- wolframite-type scandium orthotantalate in P2/c, monoclinic, +1.2% [010] uniaxial strain: vdW-DF-C09 calculated minimum direct band gap 4.035 eV
- Np in P4/nmm, +1.2% biaxial strain in the (001) plane: PBEsol (remark: without LO-TO splitting) highest phonon wavenumber at q = 0 (without LO–TO splitting) 138 cm^-1
- AuNi$_{8}$CuSn$_{2}$ in P3m1, trigonal: HSE06 mean density of states in a window of roughly ±0.4 eV centred on E$_{F}$ 0.533 states/eV per atom
- Ru$_{6}$Ga$_{5}$P in Immm, orthorhombic: PET-OMat-S (machine-learned potential) (remark: without LO-TO splitting) highest phonon wavenumber at q = 0 (without LO–TO splitting) 277 cm^-1
- Ru$_{3}$Rh$_{2}$Co$_{2}$ in C2/m, monoclinic: MACE-MPA-0 (machine-learned potential) bulk elastic modulus 269 GPa
- Ta3NbO6 in P-1, +2.4% uniaxial strain along [100]: HSE06 calculated minimum direct band gap 1.041 eV
- Cs$_{2}$SiH$_{6}$ in Fm$\bar{3}$m, cubic: PET-MAD-S 1.6 (machine-learned potential) average volume per atom 17.3 Å³ per atom
- TiSn3S8 in P3m1: r2SCAN+D3(BJ) (remark: doubtful) CBM effective mass 1.13 m0
- CsRb$_{3}$Mg$_{2}$Sn$_{2}$ in Pm, monoclinic: LDA calculated electronic band gap 0.19 eV
- Ti$_{5}$Se$_{4}$ in I4/m, tetragonal: r²SCAN density 5.629 g/cm^3, avg. NN distance r$_{NN}$ 2.600 Å, cell length a 9.680 Å, length of lattice vector c 3.496 Å, avg. 1NN shell distance (Ti site) 2.919 Å
- Ta3PdAu2Zn6 in Cmmm: PET-OMat-S (machine-learned potential) bulk elastic modulus 138 GPa
- LiNaPb$_{2}$Cl$_{6}$ in R3, rhombohedral: SevenNet-l3i5 (machine-learned potential) C$_{44}$ 8.88 GPa, Poisson's ratio (Voigt–Reuss–Hill average) 0.321, polycrystalline longitudinal sound velocity 2.716 km s⁻¹, shear sound speed (polycrystalline) 1.395 km s⁻¹, Debye temperature Θ$_{D}$ from the average sound velocity 153.1 K